Calculated properties

| Compound | Symmetry | Functional | Remark | Net moment [μB/atom] |
|---|---|---|---|---|
| Eu₃Dy₂Si₃ | I4/mcm, tetragonal | DFT-r2SCAN | 4f moments left out; the magnetic order is undecided | 1.23 |
| AlHfVO₆ | Pna2₁, orthorhombic | DFT-r2SCAN | - | 0.00 |
| In₂VAsSe₆ | P2₁/m, monoclinic | r2SCAN+rVV10 | the magnetic order is undecided | 0.20 |
| SnTaO₄ | I-42m, tetragonal | r2SCAN+rVV10 | - | 0.00 |
| half-Heusler ZrRuTe | - | DFT-r2SCAN | - | 0.00 |
| Nd₂CuTiO₆ | P2₁/c, monoclinic | DFT-r2SCAN | 4f moments left out | 0.00 |
| Mn₂SeS | Pmma, orthorhombic | DFT-r2SCAN | - | 0.00 |
| ScAlZrSe5 | Pnma | r2SCAN+rVV10 | - | 0.00 |
| BaGa₂MoS₆ | P-1, triclinic | DFT-r2SCAN | - | 0.00 |
| InNb₃O₆ | Immm, orthorhombic | DFT-r2SCAN | - | 0.00 |
| MnTaN | P4/nmm, tetragonal | DFT-r2SCAN | - | 0.00 |
| Zn₃TeO₄Se₂ | P4mm, tetragonal | r2SCAN+rVV10 | - | 0.00 |
| In4W2CON6 | P31 | DFT-r2SCAN | - | 0.00 |
| ZrW | Imma | DFT-r2SCAN | - | 0.00 |
| SrIn₂GeO₆ | Ibca, orthorhombic | DFT-r2SCAN | - | 0.00 |
| KTiCd₅ | P4/nmm, tetragonal | DFT-r2SCAN | the magnetic order is undecided | 0.18 |